{"formula": "a-InGaZnO4 (cooling rate 270 K/ps)", "case": "Ga atom (bonded to 4 O; 3.40 Å from the defect) at an O vacancy with one H 4.6 Å away (charge +1; as H on metal; the missing O was bonded to 1 In and 3 Zn; the metals nearest to the vacant site are Zn at 1.9 Å, Zn at 2.3 Å, In at 2.6 Å, Zn at 2.9 Å and Ga at 3.2 Å)", "xc": "LAK on r2SCAN geometries", "remark": "such values missed their lab check; a learned potential made the glass; includes a lasting rearrangement of the glass", "quadrupole interaction constant C_Q of the ⁷¹Ga nucleus [MHz]": 32.0}
{"formula": "the reaction Ir(CH2CHCHCH2)(Cp)* → Ir(CH2CHCHCH2)* + (Cp)* on Ir(211)", "xc": "harmonic transition-state theory on optB88-vdW//rev-vdW-DF2", "remark": "the same calculation in rev-vdW-DF2 missed its lab check on barriers; DFT didn't follow the whole path", "log₁₀ of the forward rate constant kf (s⁻¹) at 200 °C": 12.6, "log₁₀ of the forward rate constant kf (s⁻¹) at 300 °C": 12.6, "log₁₀ of the forward rate constant kf (s⁻¹) at 400 °C": 12.6, "log10 of the site-normalized backward rate constant in s⁻¹ at unit coverages, 300 °C": -3.7}
{"formula": "m-hafnia", "case": "substitutional magnesium impurity at the hafnium site adjacent to a substitutional tungsten impurity at the hafnium site, charge -1, spin 1/2, about C1 symmetry, nucleus: O with 1 W at 1.86 Å, 1 Hf at 2.09 Å and 1 Mg at 2.30 Å, 1.86 Å from the atom with the most spin", "xc": "r2SCAN on HSE06 geometries", "remark": "in a test radical the isotropic part was over 25% off the all-electron value", "isotropic ¹⁷O hyperfine constant A_iso [MHz]": -1.22, "A_dip(¹⁷O) (A∥ = A_iso + 2A_dip) [MHz]": -5.66}
{"formula": "hydroxylated (0001) slab of wurtzite ZnO (bridging OH: 5.6 nm⁻²)", "case": "surface O atom (bonded to H and 2 Zn; donating an H bond to O; 0.1 Å above the adsorbate-free surface's top heavy atom) beside intact adsorbed H2O, surface coverage 0.92 nm⁻²", "xc": "PBEsol ΔSCF on r2SCAN+rVV10 geometries", "remark": "the slab has an unscreened polarization field; the slab's own field lowers the top's lines by roughly 0.2 eV against the substrate's; a bond of the surface opens", "O 1s core ionization energy (relative to the vacuum level of the surface with no adsorbate, calibrated using one experimental peak) [eV]": 533.93, "O 1s BE shift from the substrate signal [eV]": 0.40}
{"formula": "Ni(cyclo-CCHCHCHCH)(NO) adsorbed on the Al termination of Ni2Al3(10-11)", "xc": "rev-vdW-DF2", "remark": "this method missed its lab check; some starts fell apart, so it may be short-lived", "formation energy referenced to solid Ni and gas-phase CH4, NH3, H2O and H2 [eV]": 6.29}
{"formula": "water-induced rupture of the Ge–Ge bond in the model germanium cluster GeH2(OH)-GeH3 with the aid of NH3 in aqueous medium", "case": "3 extra explicit H2O, [etchant] = 1 M, associative pathway", "xc": "ωB97M-V/SMD//B3LYP-D4", "remark": "this method missed its lab check; ωB97M-V's barriers for Ge and SiGe are far above those from measured etch rates", "gas-phase electronic contribution to the activation free energy at 25 °C [kJ mol⁻¹]": 65.9, "implicit solvation contribution to the free energy barrier at 25 °C [kJ mol⁻¹]": 0.2, "zero-point energy contribution to the Gibbs free energy of activation at 25 °C [kJ mol⁻¹]": -3.0, "thermal enthalpy contribution to ΔG‡ at 25 °C [kJ mol⁻¹]": -2.1, "entropic contribution (−TΔS‡) to the Gibbs free energy of activation at 25 °C [kJ mol⁻¹]": 56.0}
{"formula": "reaction Ru(MeCp)2* + O* → Ru(cyclo[C(CH2)CHCHCHCH])(MeCp)* + OH* on Ru(0001)", "xc": "harmonic transition-state theory on RPBE//rev-vdW-DF2", "remark": "an adsorbate's ring lies on the surface, and has nearly left its metal", "log10 of the site-normalized backward rate constant in s⁻¹ at unit coverages, 300 °C": -3.3}
{"formula": "rutile GeO2", "sg": "P42/mnm", "case": "Ga on Ge's site, charge 0, spin 1/2, about Cs symmetry, nucleus: Ge with 6 O at 1.83 to 2.00 Å, 2.0 Å from the atom with the most spin", "xc": "r2SCAN on HSE06 geometries", "atomic spin population (Voronoi partitioning) [electrons]": -0.007}
{"formula": "ligand exchange in water (C2H8N2 + [Ga(C2H8N2)2(H2O)2]³⁺ ⇌ [Ga(C2H8N2)3]³⁺ + 2 H2O)", "case": "ligand, in any protonation state: ethylenediamine", "xc": "PBE0-D3(BJ)/SMD//B3LYP-D4 with no outer waters", "remark": "the same calculation in ωB97M-V/SMD missed its lab check; the method's mean absolute error on like measurements is 10.0 log units", "log10 K_assoc at T = 25 °C": 15.8}
{"formula": "product complex of the vapor-phase ligand redistribution WH3(O)F + SiH4 → WH4(O) + SiH3F", "case": "multiplicity = 1", "xc": "ωB97X-V", "Si-F internuclear distance for the bond formed in going from reactants to products [Å]": 1.61, "Si-F Mayer bond order (bond formed by the reaction)": 1.08}
{"formula": "Ta_1 on clean MgO(100)", "xc": "DFT-PBEsol", "remark": "the same calculation in r2SCAN+rVV10 missed its lab check on barriers; functionals disagree on its spin", "lowest hopping diffusion barrier [eV]": 0.718}
{"formula": "clean β-Si3N4(0001) surface", "case": "F atom (bonded to C; F-C 1.31 Å) of intact adsorbed octafluorocyclobutane, surface coverage 0.67 nm⁻²", "xc": "r2SCAN on r2SCAN+rVV10 geometries", "remark": "the surface is metastable, as it has a lower form; at best metastable, as a reacted form is lower", "F Bader charge (ground state) [e]": -0.65, "q_Bader(F) with the core hole (hole charge included) [e]": 0.06, "Bader electrons gained by the adsorbate upon core-hole creation (overestimates the charge transfer)": 0.11}
{"formula": "indium(III) phosphide (InP)", "case": "substitutional magnesium impurity at the indium site adjacent to a substitutional silicon impurity at the indium site, charge 0, Cs symmetry, local vibrational mode: the 7th highest of 12 found about its light atoms, mostly of atoms other than the defect's Si and Mg, in a phonon gap", "xc": "DFT-r2SCAN", "remark": "its lab check passed, but had no case like this; further local modes may be missing", "harmonic vibrational frequency [cm-1]": 273, "harmonic mode frequency ω (defect Mg as ²⁶Mg instead of ²⁴Mg) [cm-1]": 273}
{"formula": "stibnite antimony sulfide", "sg": "Pnma, orthorhombic", "case": "substitutional yttrium impurity at the antimony site, substitutional on Wyckoff letter c (multiplicity 4), sulfur coordination number 5, mean neighbour distance 2.70 Å", "xc": "DFT-HSE06", "remark": "a lower state may be missing; a further charge may be stable", "most positive stable charge state [e]": 2, "minimum stable charge q_min [e]": -2}
{"formula": "gas-phase formation of SiHI2N(CH3)2 and H2 from SiH2I2 and HN(CH3)2 by protonolysis", "xc": "transition-state theory with Eckart tunneling on ωB97M-V//ωB97X-D3(BJ)", "remark": "this method missed its lab check on rates", "log10(k∞/cm³ molecule⁻¹ s⁻¹) at 100 °C": -30.2, "log10(k∞/cm³ molecule⁻¹ s⁻¹) at 200 °C": -27.1, "log10(k∞/cm³ molecule⁻¹ s⁻¹) at 300 °C": -25.0, "log10(k∞/cm³ molecule⁻¹ s⁻¹) at 400 °C": -23.5}
{"formula": "the gas-phase ligand exchange RuOF4 + Zn(C2H5)2 → RuO(C2H5)F3 + Zn(C2H5)F", "xc": "transition-state theory with Eckart tunneling on PW6B95-D3(BJ)//ωB97X-D3(BJ) (ωB97X-V for some structures)", "remark": "not checked against measurements; a lower saddle may exist; overstated, as the saddle lies below the reactants", "log10(k∞/cm³ molecule⁻¹ s⁻¹) at 100 °C": -12.0, "log10(k∞/cm³ molecule⁻¹ s⁻¹) at 200 °C": -12.7, "log10(k∞/cm³ molecule⁻¹ s⁻¹) at 300 °C": -13.0, "log10(k∞/cm³ molecule⁻¹ s⁻¹) at 400 °C": -13.3}